Computed values

Crystal & Symmetry & Functional & Remark & Energy relative to the composition-weighted average of HfZr2N3 and MoZr2N3 in their P21/m forms [meV/atom] \\
\hline
HfMoZr4N6 & Pm & rMS-RPBEl & doubtful: the cell and its end members may not have kept one structure & 1.659 \\